Task: estimate the harmonic transition-state theory on rev-vdW-DF2 result for the reaction HCOOH* → HCO* + OH* on Ir(111) precovered with 1.9 (MeCp) per nm² (1.61 nm² cell) (remark: this method missed its lab check on clean surfaces' barriers).
Answer: log10 of the rate constant of the forward reaction in s⁻¹ at 200 °C 8.4, log10 of the rate constant of the forward reaction in s⁻¹ at 300 °C 9.0, log10 of the rate constant of the forward reaction in s⁻¹ at 400 °C 9.4 and log10 kb (s⁻¹ per site, unit coverages) at 300 °C 9.0

Q: What does harmonic transition-state theory on rev-vdW-DF2 give for the reaction Ru(CO)5* → Ru(CO)4* + CO* on Ru(0001) precovered with 7.5 H per nm² (1.59 nm² cell) (remark: this method missed its lab check on clean surfaces' barriers; a ligand is bound by another atom than usual; it may split as it lands; may be too fast, as any rise to the separated fragments isn't counted)?
A: The log10 of the rate constant of the forward reaction in s⁻¹ at 200 °C is 10.7, the log10 of the rate constant of the forward reaction in s⁻¹ at 300 °C is 11.1 and the log10 of the rate constant of the forward reaction in s⁻¹ at 400 °C is 11.3.

Q: What does harmonic transition-state theory on r²SCAN+rVV10//rev-vdW-DF2 give for the surface reaction BH3_ads → BH2_ads + H_ads on Rh(211) with 10.3 × 10¹⁴ cm⁻² of preadsorbed B (1.07 nm² cell) (remark: the same calculation in rev-vdW-DF2 missed its lab check on clean surfaces' barriers; the slab's lower magnetic state isn't used)?
A: The log10 of the rate constant of the forward reaction in s⁻¹ at 200 °C is 10.4, the log10 of the rate constant of the forward reaction in s⁻¹ at 300 °C is 10.9, the log10 of the rate constant of the forward reaction in s⁻¹ at 400 °C is 11.4, the log10 kb (s⁻¹ per site, unit coverages) at 300 °C is 6.8 and the log10 of the fraction of gas-phase collisions with the surface that lead to reaction at 300 °C is 0.0.

Q: What does harmonic transition-state theory on optB88-vdW//rev-vdW-DF2 give for the reaction SiHI* → SiI* + H* on Mo/Si-terminated tetragonal MoSi2(110) (remark: the same calculation in rev-vdW-DF2 missed its lab check on barriers; only an estimate, as no saddle converged; further bonds break past the saddle)?
A: The log10 of the rate constant of the forward reaction in s⁻¹ at 200 °C is 12.8, the log10 of the rate constant of the forward reaction in s⁻¹ at 300 °C is 12.7, the log10 of the rate constant of the forward reaction in s⁻¹ at 400 °C is 12.7 and the log10 kb (s⁻¹ per site, unit coverages) at 300 °C is 11.1.